DFT results

[r2SCAN+rVV10] originally adsorbate-free Ge(100) with buckled dimer rows in p(2×2) order, with 6.3 O nm⁻² added by adsorption, reaction H2O(g) → O(surface) + H2(g), periodic surface cell, 1.28 nm² in area (remark: this method missed its lab check on metals; a rebuilt layer, which a real surface needn't reach): average reaction energy from zero to this coverage = -0.28 eV